Calculated properties

Within PBE, Li2TaNbSe6 [R3] is found to have an effective mass of electrons of 0.80 m0.
smithsonite (ZnCO<sub>3</sub>) [R-3c, rhombohedral] was studied in r2SCAN, where its effective mass of electrons equals 0.70 m0.
ordered Sc<sub>0.8</sub>In<sub>0.2</sub>N [R-3m, rhombohedral] (+3% (0001) biaxial strain) was studied in r2SCAN, where its effective mass of electrons equals 0.44 m0.
Within LDA, ordered W<sub>0.25</sub>Mo<sub>0.75</sub>S<sub>2</sub> [Imm2, orthorhombic] (+2.4% (010) biaxial strain) is found to have an effective mass of electrons of 0.61 m0.
K<sub>5</sub>NaSe<sub>3</sub> [P-62m, hexagonal] was studied in r2SCAN, where its effective mass of electrons equals 0.30 m0.
Within PBE, La<sub>2</sub>YAl<sub>3</sub>O<sub>9</sub> [Cmmm, orthorhombic] (+3% (001) biaxial strain) is found to have an effective mass of electrons of 0.53 m0.
Within PBE, MgZn<sub>6</sub>O<sub>7</sub> [Imm2, orthorhombic] is found to have an effective mass of electrons of 0.17 m0.
Within rSCAN, HfZr<sub>2</sub>TiO<sub>8</sub> [P2/m, monoclinic] is found to have an effective mass of electrons of 1.45 m0.
Within PBEsol, ordered W<sub>0.75</sub>Mo<sub>0.25</sub>Te<sub>2</sub> [P-6m2, hexagonal] (uniaxial strain ∥ [11-20]: +2.4%, transverse dimensions constant) (remark: doubtful) is found to have an effective mass of electrons of 0.82 m0.
KSrVO<sub>4</sub> [Pnma, orthorhombic] ((100)-plane biaxial strain: +3%, cell clamped out of plane) was studied in rSCAN (remark: doubtful), where its effective mass of electrons equals 5.13 m0.
Within PBE, Cu<sub>2</sub>InScO<sub>4</sub> [P-3m1, trigonal] (-0.75% (11-20) biaxial strain) is found to have an effective mass of electrons of 0.49 m0.
Within PBEsol, MgSnSiO<sub>5</sub> [Amm2, orthorhombic] is found to have an effective mass of electrons of 0.36 m0.
gray selenium (Se) (under +4.5% shear between [1-100] and [0001]) was studied in r²SCAN+D3(BJ) (remark: doubtful: it relaxed to a cell whose proportions differ from the given one's by over 8%), where its effective mass of electrons equals 0.22 m0.
YSc2AlN4 [I4/mmm] was studied in r²SCAN+D3(BJ), where its effective mass of electrons equals 0.29 m0.
Cd<sub>2</sub>ZnSSe<sub>2</sub> [I-4m2, tetragonal] was studied in r2SCAN, where its effective mass of electrons equals 0.12 m0.
HfO<sub>2</sub> [P4<sub>2</sub>/nmc, tetragonal] (-1.5% (001) biaxial strain) was studied in SCAN, where its effective mass of electrons equals 0.87 m0.
HfZr3O8 [P-4m2] (+2.4% uniaxial strain along [110], other dimensions held) was studied in PBE, where its effective mass of electrons equals 0.86 m0.
Within PBEsol, CsLiTa2O6 [Pmm2] (remark: doubtful) is found to have an effective mass of electrons of 0.61 m0.
Al<sub>2</sub>CS [P3m1, trigonal] (-0.8% (11-20) biaxial strain) was studied in PBEsol+D3, where its effective mass of electrons equals 0.36 m0.
Sc<sub>2</sub>Al<sub>3</sub>BN<sub>6</sub> [P3m1, trigonal] was studied in RPBE, where its effective mass of electrons equals 0.69 m0.
ordered Ga<sub>0.25</sub>Al<sub>0.75</sub>N [Cm, monoclinic] was studied in PBE+D3, where its effective mass of electrons equals 0.31 m0.
Within LDA, PbHg2I6 [R3m] is found to have an effective mass of electrons of 0.36 m0.
Within rev-vdW-DF2, Mg5Ge3O8 [Cm] (at 1 GPa) is found to have an effective mass of electrons of 0.54 m0.
ordered W<sub>0.5</sub>Mo<sub>0.5</sub>Se<sub>2</sub> [P-6m2, hexagonal] (+1.2% (0001) biaxial strain) was studied in GLLB-SC, where its effective mass of electrons equals 0.55 m0.